Computed values

At the r²SCAN level, Os4Y5Ge10 (P4/mbm) shows a number of 4p electrons per germanium atom in filled states of 2.8 and an occupied Ge 4p band centre relative to E_F of -3.27 eV.
At the r²SCAN level, ZnPdHf4 (Cmmm) (remark: metallic, and in good metals electrons carry most of the heat) shows a B/G of 2.28, a longitudinal sound velocity of 4.05 km/s, a shear sound velocity of 2.13 km/s, an average sound velocity of 2.38 km/s, a θ_D of 264 K and a minimum phonon thermal conductivity of 0.64 W/(m·K).
At the r2SCAN+U level, Ni2SrTl3F9 (P-3m1) shows an energy above the ground-state hull of 32 meV atom⁻¹, a ρ of 6.94 g/cc and an E_form (SOC) of -2.488 eV per atom.
At the r2SCAN+rVV10 level, C19H14O4 (P-1) shows a V/N of 9.2 Å^3/atom.
According to r²SCAN, CaAu2Ga6 (P4/mmm) has a bandgap calculated with spin–orbit coupling (SOC) of 0.00 eV.
At the r²SCAN level, AlZr2Ge3 (Amm2) shows a Zr-4d N(E_F) per eV per Zr atom of 0.49, an Al-3p N(E_F) per eV per Al atom of 0.14, a Ge-4s N(E_F) per eV per Ge atom of 0.011 and a Ge-4p N(E_F) per eV per Ge atom of 0.10.
At the r²SCAN level, InCuLa2Se5 (Pnma) shows a B/G of 2.25, a longitudinal sound velocity of 4.14 km/s, a shear sound velocity of 2.19 km/s, an average sound velocity of 2.44 km/s, a θ_D of 250 K and a minimum phonon thermal conductivity of 0.56 W/(m·K).
According to r²SCAN, NiCoTi4 (P4/mcc) has a mean Bader basin volume V_Bader of Ti of 12.9 Å3, a mean Bader basin volume V_Bader of Co of 18.4 Å3 and a mean Bader basin volume V_Bader of Ni of 18.2 Å3.